| formula | space group | method | remark | result |
|---|---|---|---|---|
| Ba2IrAgC | P4/mmm, no. 123 | MACE-MPA-0 (machine-learned potential) | without LO-TO splitting | highest phonon wavenumber at q = 0 (without LO–TO splitting) 555 cm^-1 |
| Sc2MoAl2Ga | C2/m, no. 12 | PET-OMAD-S (machine-learned potential) | - | modulus of rigidity (Hill average) 53.00 GPa; Young's modulus E in the Hill approximation 134.9 GPa; maximum phonon frequency at Γ (simulation cell) 420.4 cm^-1; excess enthalpy over a mechanical mixture of R-3m Sc2MoAl3 and R-3m Sc2MoGa3 -7.531 meV atom⁻¹; Poisson's ratio (Hill) 0.273; longitudinal wave velocity of the polycrystalline aggregate 5.880 km/s |
| Ba2CdSe2F2 | P-4m2 | DD-r²SCANH | - | calculated bandgap 3.74 eV |
| ScRu2P2 | I4/mmm, no. 139 | optB88-vdW | - | frequency of the lowest Γ-point optical mode (negative values denote imaginary frequencies) 96.77 cm^-1 |
| Hf2InN | R3m, no. 160 | HSE06 hybrid DFT | - | frequency of the lowest Γ-point optical mode (negative values denote imaginary frequencies) 78.68 cm^-1 |
| Ta3Nb2Ag | P4/mmm, no. 123 | DFT (PBEsol) | - | C33 243.2 GPa; C44 52.37 GPa; isotropically averaged Drude plasma energy 5.268 eV; intraband plasma frequency ωp (E ∥ ab) 5.855 eV; ħω_p,c 3.833 eV; directionally averaged resistivity–mean free path product 8.710 10⁻¹⁶ Ω m² |
| Al6N3PAs2 | P31m, no. 157 | DFT (PBEsol) | - | DOS near EF (about ±0.4 eV) 0.092 states/eV per atom; modulus of rigidity (Hill average) 47.81 GPa; Young's modulus E in the Hill approximation 125.0 GPa; C11 164.4 GPa; C12 79.94 GPa; C13 64.95 GPa |
| Ba8Cu3Au | C2/m, no. 12 | r2SCAN meta-GGA | - | formation energy from the elements -0.11 eV/atom |